DFT results

Q: What does a collision-limit estimate on r2SCAN-D4//PBE0-D3(BJ) give for the gas-phase reaction Sb(NCO)3 → Sb(NCO)2 + NCO (remark: not checked against measurements)?
A: The upper limit of log10 k∞ (k∞ in s⁻¹) at 200 °C is -17.0, the upper limit of log10 k∞ (k∞ in s⁻¹) at 300 °C is -10.8 and the upper limit of log10 k∞ (k∞ in s⁻¹) at 400 °C is -6.5.